Calculated properties

ωB97M-V//ωB97X-D3(BJ) gives gaseous VO (name: vanadium monoxide) a V 4s character of the added electron's orbital in the geometry-optimised anion of 78 %, an excess-electron orbital weight outside the occupied free-atom shells (relaxed anion) of 16 % and an RMS radius of the excess-electron orbital in the relaxed anion of 2.4 Å.